Calculations on a neutral missing As atom (next to 3 Al and 1 Ga) in GaAl₅As₆ [P2, #3] (24-atom cell, from the pure elements) with PET-MAD-S 1.6+D3(BJ) (machine-learned potential) yield an E_f of 4.13 eV.